## PbInMoF6 (P-31c)
r2SCAN+U results
saturation magnetization: 0.21 T

## NiCl3 (P312)
r2SCAN+U+rVV10 results
saturation magnetization: 0.046 T

## Pt₂RhIn (No. 139)
r2SCAN results
saturation magnetization: 0.25 T
spin polarisation P(E_F): -43 %

## Sr₂PdAmO₆ (No. 14)
r2SCAN results
saturation magnetization: 0.42 T
spin polarisation P(E_F): 100 %

## W₃MnB₃ (No. 63)
r2SCAN results
saturation magnetization: 0.30 T
spin polarisation P(E_F): -1 %

## Li₆CuB₄O₁₀ (No. 2)
r2SCAN+U results
saturation magnetization: 0.059 T

## CsRbPaBr₆ (No. 163)
r2SCAN+rVV10 results
saturation magnetization: 0.031 T

## Tl₂PbNpF₈ (No. 119)
r2SCAN+U results
saturation magnetization: 0.16 T

## PaNpVO₆ (No. 163)
r2SCAN+U results
saturation magnetization: 0.47 T

## LaCo₄Ge₂ (No. 136)
r2SCAN results
saturation magnetization: 0.65 T
spin polarisation P(E_F): -36 %

## Cu2Fe3P6TeO24 (P1)
r2SCAN+U results
saturation magnetization: 0.10 T

## Fe₂Rh₃Pt₃ (No. 47)
r2SCAN results
saturation magnetization: 0.91 T
spin polarisation P(E_F): 22 %

## NiRhIr₂ (No. 119)
r2SCAN results
saturation magnetization: 0.26 T
spin polarisation P(E_F): -12 %